PdNiGeSi(010) slab [No. 11], 5.2 Å film
functional: DFT (PBE)
DOS within ~0.2 eV of EF: 0.414 states/eV per atom

MoSeTe [No. 164], nanosheet, 1 layer
functional: HSE06@PBE
remark: doubtful
ionisation energy: 5.61 eV